At the r²SCANh level, the zinc hafnium nitride ZnHfN2 [P3m1, no. 156] shows a magnetic moment per atom of 0.00 Bohr magnetons per atom.
At the r²SCAN+U level, the bismuth copper oxide BiCu7O12 [Im-3, no. 204] shows a magnetic moment per atom of 0.00 Bohr magnetons per atom.
According to r²SCAN, Ti4MoC5 [R-3m] has a magnetic moment per atom of 0.00 Bohr magnetons per atom.
According to r²SCAN, β-trimagnesium diarsenide has a magnetic moment per atom of 0.00 Bohr magnetons per atom.
At the HSE level, the iron oxide Fe9O10 [P-1, no. 2] shows a magnetic moment per atom of 0.00 Bohr magnetons per atom.
At the HSE level, trilithium tantalate [P2/c, no. 13] shows a magnetic moment per atom of 0.00 Bohr magnetons per atom.
According to r²SCAN, the scandium zirconium oxide Sc3ZrO [P4/mmm, no. 123] has a magnetic moment per atom of 0.00 Bohr magnetons per atom.
At the r²SCAN level, SmCu2In [Fm-3m] (remark: 4f moments left out) shows a magnetic moment per atom of 0.00 Bohr magnetons per atom.
According to r²SCAN, the titanium nitride Ti3N [P6_3/mmc, no. 194] has a magnetic moment per atom of 0.00 Bohr magnetons per atom.
According to r²SCAN, the chromium aluminum carbide Cr3AlC2 [P6_3/mmc, no. 194] (remark: the magnetic order is undecided) has a magnetic moment per atom of 0.39 Bohr magnetons per atom.
At the r²SCAN level, Mg4Pd5PtP6 [Immm] shows a magnetic moment per atom of 0.00 Bohr magnetons per atom.
At the r²SCAN level, the manganese nickel germanide Mn2Ni5Ge [P4/mmm, no. 123] shows a magnetic moment per atom of 1.23 Bohr magnetons per atom.
According to r²SCAN, the copper cadmium aluminum telluride CuCdAlTe3 [C222_1, no. 20] has a magnetic moment per atom of 0.00 Bohr magnetons per atom.
According to r²SCAN+rVV10, LiGe2Te3 [Pnma, no. 62] has a magnetic moment per atom of 0.00 Bohr magnetons per atom.
According to r²SCAN, the samarium rhenium oxide Sm2ReO5 [P4/n, no. 85] (remark: 4f moments left out) has a magnetic moment per atom of 0.00 Bohr magnetons per atom.
According to r²SCAN+U, the tungsten molybdenum oxide W11MoO36 [Pmmm, no. 47] has a magnetic moment per atom of 0.00 Bohr magnetons per atom.
At the r²SCANh level, CsSrSiO3(OH) [P2_1, no. 4] shows a magnetic moment per atom of 0.00 Bohr magnetons per atom.
At the vdW-DF-cx level, the lithium tungsten sulfide Li2WS4 [I-42m, no. 121] shows a magnetic moment per atom of 0.00 Bohr magnetons per atom.
At the HSE level, Mg2GaAsN4 [Pmn2_1, no. 31] shows a magnetic moment per atom of 0.00 Bohr magnetons per atom.
According to HSE, Ruddlesden-Popper dibarium stannate has a magnetic moment per atom of 0.00 Bohr magnetons per atom.
According to r²SCAN, the Fe-Ir compound FeIr2 [Cmmm, no. 65] has a magnetic moment per atom of 0.00 Bohr magnetons per atom.
According to r²SCAN+rVV10, La3BiO7 [Cmcm] has a magnetic moment per atom of 0.00 Bohr magnetons per atom.
At the HSE level, monoclinic monocalcium gallate shows a magnetic moment per atom of 0.00 Bohr magnetons per atom.
According to r²SCAN, the magnesium titanium oxide MgTi5O11 [Pnma, no. 62] has a magnetic moment per atom of 0.00 Bohr magnetons per atom.